compound & space group & system & functional & remark & result \\
\hline
Ti2Co2Cu(100) surface & P4/mbm & 10.0 Å film & vdW-DF-cx & - & calculated band-gap energy 0.0 eV \\
NbRhCo4 & F-43m & Rh_Nb^0, 24-atom cell & DFT (PBEsol) & - & average DOS within approximately ±0.4 eV of the Fermi level 1.333 states/eV per atom; spin polarization P close to the Fermi level -50.24 %; total magnetization of the cell 25.78 Bohr magnetons; highest spin moment of any atom 1.571 Bohr magnetons \\
Ti3Fe8Pt & P3m1 & neutral Fe vacancy (site 2 of 4), 36-atom cell & SOGGA & doubtful & average DOS within approximately ±0.4 eV of the Fermi level 1.099 states/eV per atom; spin polarization P close to the Fermi level -20.39 %; total magnetization of the cell 40.21 Bohr magnetons; highest spin moment of any atom 2.241 Bohr magnetons \\
CuNb2Se6 & C2/m & - & vdW-DF-cx & doubtful: it includes the strain energy of another functional's geometry & heat of formation -0.6 eV/atom \\